Calculated properties

1. cubic GaAs (F-43m), (111) nanotwin three interplanar spacings thick, both faces together: PBEsol on r2SCAN geometries (remark: not checked against measurements) planar fault energy 45.4 mJ/m²
2. wurtzite AlN with Zn on 25% of the cation sites and Hf on 25% of the cation sites, stress-free, one quasi-random Al24Zn12Hf12N48 cell, single domain: PBEsol (remark: not checked against measurements) second-order elastic constant C11 269 GPa, second-order elastic constant C12 138 GPa, second-order elastic constant C13 124 GPa, second-order elastic constant C33 181 GPa, second-order elastic constant C44 81 GPa
3. CH3CH2CH3(a) → CH3CH2CH2(a) + H(a) on the Ru(0001) facet: harmonic transition-state theory on RPBE//rev-vdW-DF2 log10(k_rev/s⁻¹) at 300 °C, per site at unit coverages 7.3, log10 of the reaction probability per incident gas molecule at 300 °C -12.7
4. gas-phase ion-pair formation e⁻ + AlEt → Al⁺ + C2H5⁻ + e⁻: r2SCAN-D4//ωB97X-D3(BJ) (remark: not checked against measurements) thermochemical threshold Eth(0 K) 9.08 eV